Computed values

With hybrid DFT (HSE06), we obtain for Au4In7Bi (P-43m) an average DOS within approximately ±0.4 eV of the Fermi level of 0.307 states/eV per atom.
Calculations on a substitutional gold impurity at the copper site in UCu₂As₂ (P-3m1) (1 out of 12) with DFT (r2SCAN) yield an average DOS within approximately ±0.4 eV of the Fermi level of 0.582 states/eV per atom, a spin polarization near the Fermi level of 57.80 %, a net spin magnetisation per cell of 12.42 μB and a highest spin magnetic moment among all atomic sites of 2.080 μB.